Q: What does PBE+D2 give for SnFeGe (space group Ima2) (no spin) (remark: doubtful)?
A: The density of states within about 0.4 eV of the Fermi level is 1.019 states/eV per atom.

Task: estimate the optB88-vdW result for CoAuAs2S2 (space group P21) (-1.5% biaxial strain in the (010) plane).
Answer: density of states within about 0.4 eV of the Fermi level 0.501 states/eV per atom

Q: What does r2SCAN+SOC give for Ta7NbC2N2 (space group Pm) (-2.4% biaxial strain in the (010) plane)?
A: The density of states within about 0.4 eV of the Fermi level is 0.348 states/eV per atom.

Task: estimate the r2SCAN meta-GGA result for Cd3SnTe4 (space group I4/mmm).
Answer: density of states within about 0.4 eV of the Fermi level 0.197 states/eV per atom

Measurements on Li (Im-3m) find a shear modulus of 4.24 GPa. Measurements on Li (bcc, Im-3m) find a Poisson's ratio of 0.359. Measurements on Li (phase not stated) find a Young's modulus of 11.5 GPa (83 K, low reliability).
Q: What does DFT (PBEsol) give for Li (lithium) (space group Fm-3m)?
A: The density of states within about 0.4 eV of the Fermi level is 0.476 states/eV per atom, the shear modulus (Hill average) is 5.72 GPa, the Young's modulus (Hill average) is 15.09 GPa, the energy relative to the bcc structure is -5.76 meV/atom and the Poisson's ratio (Hill average) is 0.320.

Q: What does r2SCAN meta-GGA give for LaSi2 (lanthanum disilicide) (space group P4332)?
A: The density of states within about 0.4 eV of the Fermi level is 0.681 states/eV per atom.

Q: What does PBEsol+SOC give for Hf2ZrNbO8 (space group Pmm2) (-1.2% biaxial strain in the (010) plane) (remark: doubtful)?
A: The density of states within about 0.4 eV of the Fermi level is 0.245 states/eV per atom.

Task: estimate the DFT-LDA result for Fe2PtPdNi8 (space group P2/m).
Answer: density of states within about 0.4 eV of the Fermi level 1.123 states/eV per atom, spin polarisation near the Fermi level -55.98 % and largest spin moment on one atom 2.897 μB

Task: estimate the LAK result for Pt4Se7Te (space group Cm).
Answer: density of states within about 0.4 eV of the Fermi level 0.250 states/eV per atom

Q: What does r2SCAN meta-GGA give for SnSiGe2 (space group Pm) (-0.75% biaxial strain in the (100) plane)?
A: The density of states within about 0.4 eV of the Fermi level is 0.043 states/eV per atom, the energy relative to the unstrained cell is 1.483 meV/atom and the mean in-plane stress, positive in tension is -1.152 GPa.

Q: What does DFT (PBE) give for ordered TaAs0.5P0.5 (space group P-6m2) (P-6m2 order with 62% unlike pairs)?
A: The density of states within about 0.4 eV of the Fermi level is 0.188 states/eV per atom and the energy relative to the P-6m2 order with 25% unlike pairs is 15.54 meV/atom.

Q: What does DFT-LDA give for ScSe (scandium monoselenide) (space group P-3m1) (+2% biaxial strain in the (0001) plane, other dimensions held)?
A: The density of states within about 0.4 eV of the Fermi level is 0.485 states/eV per atom.

Task: estimate the DFT (PBE) result for PtCrO2 (space group C2/m) (+3% uniaxial strain along [001], other dimensions held).
Answer: density of states within about 0.4 eV of the Fermi level 0.231 states/eV per atom, largest spin moment on one atom 2.675 μB, energy relative to the unstrained cell 15.80 meV/atom and uniaxial stress, positive in tension 14.78 GPa

Task: estimate the DFT (PBEsol) result for HfTiRu2O8 (space group P2/m) (+2.4% uniaxial strain along [100]) (remark: doubtful: the average over energy may be far from the value at the Fermi level itself, and can even change the other way).
Answer: density of states within about 0.4 eV of the Fermi level 0.648 states/eV per atom

Q: What does DFT (PBEsol) give for TaV3O8 (space group Cmmm) (remark: doubtful: the average over energy may be far from the value at the Fermi level itself, and can even change the other way)?
A: The density of states within about 0.4 eV of the Fermi level is 0.429 states/eV per atom and the spin polarisation near the Fermi level is 88.45 %.

Task: estimate the DFT (PBE) result for Ta6CN5 (space group P2/m) (at 3 GPa).
Answer: density of states within about 0.4 eV of the Fermi level 0.386 states/eV per atom

Q: What does GFN1-xTB (tight binding) give for Ge3Si3C (space group Cm) (+1% uniaxial strain along [001])?
A: The density of states within about 0.4 eV of the Fermi level is 0.101 states/eV per atom.

Q: What does DFT (PBE) give for TaW2Mo2C5 (space group P3m1) (P3m1 order with 7% unlike pairs)?
A: The density of states within about 0.4 eV of the Fermi level is 0.302 states/eV per atom.

Task: estimate the DFT-LDA result for Tl2VCS (space group P-6m2) (spins alternating (10-11) planes) (remark: doubtful).
Answer: density of states within about 0.4 eV of the Fermi level 0.599 states/eV per atom and largest spin moment on one atom 0.000 μB

Task: estimate the PBE+D3(BJ) result for TaMo3S6Se2 (space group Pm) (-1% biaxial strain in the (001) plane) (remark: doubtful).
Answer: density of states within about 0.4 eV of the Fermi level 0.265 states/eV per atom

Q: What does r2SCAN meta-GGA give for HfNbN2 (space group Cm) (+2% biaxial strain in the (001) plane)?
A: The density of states within about 0.4 eV of the Fermi level is 0.332 states/eV per atom, the energy relative to the unstrained cell is 14.44 meV/atom and the mean in-plane stress, positive in tension is 10.31 GPa.

Task: estimate the r2SCAN meta-GGA result for Co3NiSi4 (space group P21) (remark: doubtful: the average over energy may be far from the value at the Fermi level itself, and can even change the other way).
Answer: density of states within about 0.4 eV of the Fermi level 0.355 states/eV per atom

Task: estimate the PBE+D3 result for Al3B5P8 (space group P3m1) (on the lattice of Al3B5As8).
Answer: density of states within about 0.4 eV of the Fermi level 0.291 states/eV per atom

Q: What does r2SCAN meta-GGA give for Sr3Zr2S4Te3 (space group I4mm) (remark: doubtful)?
A: The density of states within about 0.4 eV of the Fermi level is 0.189 states/eV per atom.

Q: What does DFT (PBE) give for PbMn3V4O12 (space group Im-3) (on the lattice of CaMn3V4O12)?
A: The density of states within about 0.4 eV of the Fermi level is 0.421 states/eV per atom, the spin polarisation near the Fermi level is 78.54 % and the largest spin moment on one atom is 3.910 μB.

Task: estimate the optB88-vdW result for TaTi3Zn2Si2 (space group Cmme).
Answer: density of states within about 0.4 eV of the Fermi level 0.630 states/eV per atom

Q: What does DFT-LDA give for ordered TiS0.5Se1.5 (space group P3m1)?
A: The density of states within about 0.4 eV of the Fermi level is 0.331 states/eV per atom.

Task: estimate the vdW-DF-cx result for Au4Ag5In3 (space group P3m1) (remark: doubtful).
Answer: density of states within about 0.4 eV of the Fermi level 0.258 states/eV per atom

Task: estimate the PW91 result for WTa3O8 (space group Pmmm).
Answer: density of states within about 0.4 eV of the Fermi level 0.436 states/eV per atom

Task: estimate the r2SCAN+rVV10 result for α-titanium aluminum carbide 312.
Answer: density of states within about 0.4 eV of the Fermi level 0.291 states/eV per atom

Q: What does DFT (PBEsol) give for Zr4Al3C6 (space group P63/mmc) (+3.6% shear strain between [0001] and [11-20])?
A: The density of states within about 0.4 eV of the Fermi level is 0.098 states/eV per atom, the energy relative to the unstrained cell is 8.718 meV/atom and the shear stress is 6.400 GPa.

Task: estimate the DFT (PBE) result for MoCrB4 (space group P6/mmm) (+0.75% uniaxial strain along [1-100]).
Answer: density of states within about 0.4 eV of the Fermi level 0.452 states/eV per atom, largest spin moment on one atom 1.941 μB, energy relative to the unstrained cell 0.737 meV/atom and uniaxial stress, positive in tension 3.911 GPa